With rev-vdW-DF2 with spin-orbit coupling, we obtain for a 4-layer stack of MoSi2N4 in AbBcBbA CaAbAaC AbBcBbA BcCaCcB stacking (sites lettered from the bottom, anions in capitals) (remark: not checked against measurements) an average electrostatic potential at the atoms of layer 2 relative to those of layer 1 (layers numbered from the bottom) of -129.6 mV, an average electrostatic potential at the atoms of layer 3 relative to those of layer 2 (layers numbered from the bottom) of 134.0 mV and an average electrostatic potential at the atoms of layer 4 relative to those of layer 3 (layers numbered from the bottom) of 132.7 mV.